Computed values

optB88-vdW predicts that ZnAl (R-3m) has a calculated energy band gap of 0.00 eV.

HSE gives a freestanding sheet of Zr2SnPtS8 (constrained to the Zr2SnPtSe8 lattice) a calculated energy band gap of 1.76 eV.